First-principles data

crystal	space group	system	functional	remark	result
LiF	Fm3̄m	in shear on (111) along [11-2], other stresses relaxed	r²SCAN	past the first instability in r2SCAN	strain perpendicular to the slip plane at a shear strain of 42% 10.7 %; strain perpendicular to the slip plane at a shear strain of 45.5% 12.0 %; strain perpendicular to the slip plane at a shear strain of 49% 13.3 %
GaSb	F4̄3m	in shear on (001) along [100], other stresses relaxed	r²SCAN	-	strain perpendicular to the slip plane at a shear strain of 1.4% 0.0 %; strain perpendicular to the slip plane at a shear strain of 3.5% 0.1 %; strain perpendicular to the slip plane at a shear strain of 7% 0.5 %; strain perpendicular to the slip plane at a shear strain of 10.5% 1.1 %; strain perpendicular to the slip plane at a shear strain of 14% 1.8 %; strain perpendicular to the slip plane at a shear strain of 17.5% 2.6 %
Ru	Fm-3m	in biaxial tension in (111), equal strains in the plane, free along its normal	r²SCAN	run without spin, though a magnetic state lies lower at the highest stress	out-of-plane strain at 0.8% biaxial strain -0.4 %; out-of-plane strain at 2% biaxial strain -0.9 %
TaLiO₃	R3c	LiNbO3-type structure, in biaxial tension in (0001), equal strains in the plane, free along its normal	r²SCAN	-	out-of-plane strain at 0.8% biaxial strain -0.5 %; out-of-plane strain at 2% biaxial strain -1.1 %; out-of-plane strain at 4% biaxial strain -2.1 %; out-of-plane strain at 6% biaxial strain -2.8 %